Computed values

Ge1 Ru2 Sn1 in P4/mmm, (110) surface, film 4.4 angstroms in thickness by r²SCAN => density of electronic states g(E) within roughly 0.2 eV on either side of the Fermi level 0.969 states/eV per atom
In4 Rh3 in R$\bar{3}$m, (0001) surface, film 21.7 angstroms in thickness by PBEsol => density of electronic states g(E) within roughly 0.2 eV on either side of the Fermi level 0.486 states/eV per atom